Calculated properties

harmonic transition-state theory on RPBE//rev-vdW-DF2 run on step from cyclo[CCH2CH2CHCHCH2CH2CH]* and O* (initial state) to cyclo[CCCH2CH2CHCHCH2CH2]* and OH* (final state) on the Ru(0001) facet finished: log10 of the forward rate constant in s⁻¹ at 200 °C, per site at unit coverages = 2.2, log10 of the forward rate constant in s⁻¹ at 300 °C, per site at unit coverages = 4.2, log10 of the forward rate constant in s⁻¹ at 400 °C, per site at unit coverages = 5.6, log10 of the reverse rate constant in s⁻¹ at 300 °C, per site at unit coverages = 4.7
harmonic transition-state theory on RPBE//rev-vdW-DF2 run on reaction Mo((CH3)3CN)2(N(CH3)2)2* → Mo((CH3)3CN)(N(CH3)2)2* + (CH3)3CN* on Mo(110) precovered with 9.1 O per nm², 1.75 nm² surface supercell (remark: the layer rearranges into a higher form than its reference, and a lower one may exist; the reactant is unbound in this method, so this means little) finished: log10(kf/s⁻¹) at 200 °C = 10.0, log10(kf/s⁻¹) at 300 °C = 10.6, log10(kf/s⁻¹) at 400 °C = 11.0